Calculated properties

formula	space group	case	theory	calculated gap between filled and empty levels [eV]
Mg2Zn2S3Te	P3m1	-	PBEsol+D3(BJ)	0.175
wurtz-kesterite Li2CoSnS4	-	-	LDA	0.096
CdZn3S3Te	Cm	Bi substituting for S (site 3 of 3), 1 of 12 replaced	LDA	0.000
CuIn3As2Te2	P-4m2	Hg substituting for Cu, 1 of 4 replaced	LDA	0.000